When C8H4KNO2 (P2_1/c, #14) is calculated with r²SCAN+rVV10, the vibrational Helmholtz energy A_vib at 50 K is 179 meV atom⁻¹, the vibrational Helmholtz energy A_vib at 100 K is 177 meV atom⁻¹, the vibrational Helmholtz energy A_vib at 200 K is 171 meV atom⁻¹, the vibrational Helmholtz energy A_vib at 298 K is 160 meV atom⁻¹, the vibrational Helmholtz energy A_vib at 600 K is 107 meV atom⁻¹ and the vibrational Helmholtz energy A_vib at 1000 K is -4 meV atom⁻¹.